Simulation summary

monoclinic Mo<sub>4</sub>Se<sub>5</sub>Te<sub>3</sub> (Pm) | SevenNet-0+D3(BJ) (machine-learned potential) | bulk modulus 52 GPa
zinc-blende gallium arsenide (F-43m) | MACE-MPA-0 (machine-learned potential) | bulk modulus 65 GPa [observed: bulk modulus 75.3 GPa (zincblende)]
Sc3Zn (Pm-3m) | PBEsol | bulk modulus 64 GPa
Li3Ge (Fm-3m), on the lattice of Li3Pb | PBEsol | bulk modulus 14 GPa